Computed values

| compound | space group | functional | calculated density [g/cm3] | signed distance to the hull of all other phases (positive above) [meV/atom] | lab value |
|---|---|---|---|---|---|
| defect chalcopyrite CdAl2S4 | I-4 | DFT (r2SCAN) | 3.07 | -41 | density = 3.04 g/cm³ (defect chalcopyrite, 298 K) |